DFT results

With RPBE, we obtain for a Si DB (Si_3 back-bonded) near SiO₂/Si₀.₇₅Ge₀.₂₅(001), with Si₀.₇₅Ge₀.₂₅ strained to Si (0.8 Å into the Si0.75Ge0.25 from interface 2, total charge 0, reaction: Si-H → bare Si + H in a nearby bond) (remark: one path at one site in one model; the products have a lower arrangement; the same calculation in HSE06 missed its lab check) a reverse activation energy of 0.46 eV and a reaction energy of 1.73 eV.